| Compound | Space group | System | Functional | Density of states within about 0.4 eV of the Fermi level [states/eV per atom] | Spin polarisation near the Fermi level [%] | Net spin moment of the cell [μB] | Largest spin moment on one atom [μB] |
|---|---|---|---|---|---|---|---|
| BaCrS3 | P63/mmc, #194 | antimony atom occupying a chromium lattice site, 1-in-6 replacement | LDA | 0.427 | 66.63 | 8.994 | 1.922 |